Simulation summary

## Cu2La2PbSn [#187], biaxially strained by -1.6% in the (0001) plane
PET-OMAD-S (machine-learned potential) results
energy relative to the unstrained cell: 5.156 meV/atom
mean in-plane stress, positive in tension: -2.179 GPa

## Al5InN6 [#156], biaxially strained by -1% in the (0001) plane
DFT-r2SCAN results
mean electron mass: 0.45 m_e

## CuOScTe [#166]
DFT-HSE06 results
calculated smallest direct gap: 0.723 eV

## C2HfN2W2Zr [#12]
SevenNet-0 (machine-learned potential) results
energy of formation: -0.57 eV/atom